r²SCAN predicts that MoN6Sc5 (C2/m) has a maximum on-site magnetic moment of 1.12 μ_B and an E(lowest non-FM order) − E(FM) of -128 meV per magnetic atom.

Boltzmann equation in r2SCAN gives MoNdO4 (P2_1/c) (temperature: 300) a r²SCAN-calculated mean κph at 300 K of 2.55 W/(m·K), a 300 K lattice thermal conductivity (LTC) in the lowest-κ direction from r2SCAN Boltzmann transport calculations of 2.42 W/(m·K), a ratio of maximum to minimum directional lattice thermal conductivity at 300 K from the Boltzmann transport equation with the r2SCAN functional of 1.12, a r2SCAN Boltzmann-equation mean phonon linewidth relative to frequency at 300 K of 2.66 % and a ratio of coherence conductivity κc to total lattice thermal conductivity κL at 300 K (BTE with the r2SCAN functional) of 16.39 %.

G0W0 with spin-orbit coupling gives CdMg2Se5Zn2 (Imm2) a theoretical band gap of 2.83 eV.

r²SCAN predicts that Ni3Cd2In (P6/mmm) has a phonon-limited resistivity along the most conductive direction at 300 K of 7.40 uOhm cm.